First-principles data

Crystal  Case  Functional  Remark  Result
NH2/NH-terminated β-Si3N4(10-10) (4.5 NH2/nm², 4.5 NH/nm²)  etch step (*N)2Si(OH)2 + H2O(g) + H2O(g) → (*N)Si(OH)3 + *NH + H2O(g) (H2O breaking the Si-N back bond, with a second H2O as the proton's relay; once the site has reacted with 1 H2O), in-plane cell area of 1.32 nm²  transition-state theory on HSE06-D3(BJ)//r²SCAN+rVV10 with a ωB97M-V cluster correction  r2SCAN+rVV10 missed its lab check on barriers  log10 of the rate constant of crossing the barrier in s⁻¹ (from the adsorbed state, 25 °C) -34.6; log10 of the rate constant of crossing the barrier in s⁻¹ (from the adsorbed state, 250 °C) -15.0; log10 of the rate constant of crossing the barrier in s⁻¹ (from the adsorbed state, 600 °C) -4.6
α-cristobalite SiO2(101) with 4.9 single silanols per nm²  reaction O-Mn(EtCp)* + H2O + H2O → O-Mn(OH)* + EtCpH + H2O (co-reactant's ligand exchange; following O-H* + Mn(EtCp)2 → O-Mn(EtCp)* + EtCpH; the grafted Mn is bonded to one O and one OH of the surface), 1.63 nm² cell  transition-state theory on rev-vdW-DF2//r²SCAN+rVV10  r2SCAN+rVV10 missed its lab check on barriers; the products lie above the transition state  log10 of the rate constant of crossing the barrier in s⁻¹ (from the adsorbed state, 100 °C) 1.3; log10 of the rate constant of crossing the barrier in s⁻¹ (from the adsorbed state, 200 °C) 3.6; log10 of the rate constant of crossing the barrier in s⁻¹ (from the adsorbed state, 300 °C) 5.1; log10 of the rate constant of crossing the barrier in s⁻¹ (from the adsorbed state, 400 °C) 6.1